First-principles data

Formula & Case & Functional & Si-Cl internuclear distance [Å] & Shortest central atom–ligand distance d(Si–I) [Å] & Longest center-to-ligand Si–I distance [Å] & θ$_{min}$(Cl–Si–I) [degrees] & Largest angle subtended at Si by Cl and I [degrees] & I-Si-I bond angle (min.) [degrees] \\
\hline
gaseous SiClI3⁻ & doublet, anion of: chlorotriiodosilane & ωB97X-D3(BJ) & 2.100 & 2.497 & 2.641 & 99 & 102 & 102 \\